First-principles data

InAlP2 (P-4m2) with Zn on 12.5% of the Al sites (1.4×10²¹ cm⁻³), ordered alloy, periodic array of neutral dopants, at the undoped r2SCAN lattice
functional: r²SCAN
remark: not checked against measurements
change in the Fermi level's distance below the VBM on including SOC (rigid bands of the undoped host holding as many holes): 0.026 eV